DFT results

## the gas-phase reaction SiBr2(CH3)2 → SiBr(CH2)(CH3) + HBr
RPBE//PBE0-D3(BJ) results
remark: the same calculation in ωB97M-V missed its lab check on main-group barriers; the saddle lies below the separated products
activation enthalpy at 298 K (one step): 268.7 kJ/mol

## gas-phase reaction CH2CHCHCH2 → CH2CCCH2 + H2
optB88-vdW//PBE0-D3(BJ) results
remark: the same calculation in ωB97M-V missed its lab check on main-group barriers
activation enthalpy at 298 K (one step): 434.3 kJ/mol